KIrPtB2 [#43]; PBE; volume 15.6 Å³ per atom